Simulation summary

Formula  Symmetry  Case  Theory  Remark  Result
TiMo3  #71  -  HSE06  -  mean atomic volume 15.4 Å^3/atom
Sr3Al2O6  #139  ε_biax = +2.4% in the (100) plane, all other strains zero  r2SCAN  -  mean NN distance 2.073 Å; smallest first-neighbour distance of aluminum 1.808 Å; longest Al bond length in the first coordination shell 1.953 Å
BaSnBi2  Cmcm  -  TM  doubtful: it includes the strain energy of another functional's geometry  formation energy -0.50 eV per atom
Ag4AlSnSb2  P-4m2  -  PBEsol  -  formation energy 0.09 eV per atom
Li4LuSc3Te8  #12  -  HSE06  -  formation energy -1.38 eV per atom
Pt6GaSn  #225  -  r2SCAN  -  mean atomic volume 15.7 Å^3/atom
Rb2PbHfSe4  #1  -  PET-MAD-S 1.6 (machine-learned potential)  -  formation energy -1.34 eV per atom
Ca4ZnO5  #79  -  AM05  -  calculated direct band gap 3.294 eV